Q: What does B3LYP-D4/C-PCM give for the second transition state in the aqueous cleavage of the Si-Ge bond of Si(OH)2-Ge on an edge of a ten-atom cage cut from silicon and capped with H, as on a (100) face, with Si elsewhere (a cluster model of SiGe) by HF2⁻ (3 further explicit waters, etchant at 1 mol/L, associative path; at this point: Si-Ge breaks)?
A: The Si-Ge bond distance (bond to the leaving group) is 3.059 Å and the imaginary frequency magnitude is 64 cm⁻¹.

Task: estimate the r2SCAN ΔSCF on r2SCAN+rVV10 geometries result for a surface Ti atom (bonded to 7 Si, and to O of the adsorbate; 0.1 Å below the adsorbate-free surface's top heavy atom; one of 2 alike) beside reacted SO2 (split into 2 × O (on Si and Ti) and S (on Si and Ti)) on clean (001)-oriented C54 TiSi2 surface (0.64 nm⁻² coverage) (remark: its lab check passed, but had no case like this; the thin slab distorts; the surface is metastable, as it has a lower form; its calibration, in a metal, may not carry over; other products may be lower).
Answer: EB(Ti 2p3/2) (EF = 0, calibrated to one experimental line) 453.84 eV